DFT results

Formula, Symmetry, Theory, Remark, Formation enthalpy [eV/atom]
InSiP, R3m, r2SCAN, -, -0.18
MgPbCdSnTe4, P2/m, WC, doubtful: it includes the strain energy of another functional's geometry, -0.41
Bi2OSe2, Cmc21, SevenNet-l3i5 (machine-learned potential), -, -0.62
TaW2Ga, P4/mmm, MS-PBEl, -, 0.08
FrNiH, Cmcm, HSE06, -, 0.07
Al4PBiSb2, P-4m2, r2SCAN-L, -, -0.26
Cs3F2I, P-3m1, LDA, doubtful: it includes the strain energy of another functional's geometry, -2.43
CuMn2SnO6, R3, LDA, doubtful: it includes the strain energy of another functional's geometry, -1.61
GaAl2As2Sb, Imm2, BEEF-vdW, -, -0.33
SrLiSb, P-6m2, optB88-vdW, -, -0.92
NbRu2In, Fm-3m, PBEsol, -, -0.26
ordered SnS0.375Se0.5Te0.125, R3m, r2SCAN, -, -0.39
LaScN2, Cmmm, PET-OMAD-S (machine-learned potential), -, -1.37
SrCu2Al3, P6/mmm, AM05, -, -0.26
ordered Hg0.4Zn0.6S0.2Se0.8, R3m, PET-OMAD-S (machine-learned potential), -, -0.47
ScNbB2, Amm2, r2SCAN+D3(BJ), -, -0.69